First-principles data

compound & symmetry & case & functional & average DOS within approximately ±0.2 eV of the Fermi level [states/eV per atom] \\
\hline
La$_{3}$Cu$_{2}$Sn$_{4}$ & C2/m, No. 12 & +2% biaxial strain in the (100) plane, other dimensions held & r2SCAN+SOC & 0.431 \\